Q: What does LDA give for Ti$_{2}$LaKO$_{6}$ (I$\bar{4}$2m)?
A: The theoretical electronic band gap is 1.9 eV.

Task: estimate the vdW-DF result for the (11$\bar{2}$0) face of Al$_{2}$CuAg (R3m) (slab thickness = 4.3 Å).
Answer: electron work function 4.0 eV